Computed values

Q: What does RPBE//r2SCAN+rVV10 give for the reaction Al* + 3 Hhfac(g) → Al vacancy holding 3 H + Al(hfac)3(g) at a top Al atom (originally bonded to 3 O) on clean α-Al2O3(0001) surface (1.37 nm² surface cell) (remark: r2SCAN+rVV10 missed its lab check on which materials etch)?
A: The overall reaction energy per atom removed is -2.31 eV.

Task: estimate the rev-vdW-DF2//r2SCAN+rVV10 result for the reaction Zn* + 2 HCl(g) + DME(g) → Zn vacancy holding 2 H + ZnCl2(DME)(g) (DME = 1,2-dimethoxyethane) at a top Zn atom (originally bonded to 3 O) on clean (10-10)-oriented slab of wurtzite ZnO (1.34 nm² surface cell) (remark: not checked against measurements).
Answer: overall reaction energy per atom removed -2.17 eV